[PBEsol] hexagonal GaV2C in #194, substitutional Cl on the C site (Cl_C), substituted fraction x = 1/8: substitution energy = 3.17 eV
[HSE06] tetragonal Al3Cu2Rh in #123, (101) surface, 11.4 Å slab: computed band gap = 0.00 eV
[HSE06] tetragonal Zn3Au2Nb in #123, (101) surface, 8.3 Å slab (remark: doubtful: it includes the strain energy of another functional's geometry): γ_surf = 1.37 J/m^2
[HSE12s] orthorhombic FeNbGe in #62, (010) surface, 7.6 Å slab: net magnetization = 0.92 μB/atom
[HISS] orthorhombic Ga3In2P4As in #44, (100) surface, 8.0 Å slab: computed minimum direct band gap = 2.351 eV
[PBEsol+D3(BJ)] Mg2Al2Se3Te2 in P-3m1: lowest zone-centre optic mode frequency (negative when imaginary) = 34.53 cm⁻¹
[PBEsol] lakargiite (calcium zirconium oxide), substitutional Ta on the Ca site (TaCa), 25% Ta doping (remark: doubtful): total spin moment m_s of the cell = 0.095 Bohr magnetons, maximum site-projected spin moment = 0.021 Bohr magnetons
[PBEsol] tetragonal In12La3Mg in #123, substitutional Hf on the La site (HfLa) (site 1 of 2), substituted fraction x = 1/6: N(E) within ~0.4 eV of E_F = 0.480 states/eV per atom